| formula | space group | theory | average electron effective mass [m₀] |
|---|---|---|---|
| tetragonal LiCa4Sb2N | #119 | r2SCAN, without spin-orbit coupling | 0.40 |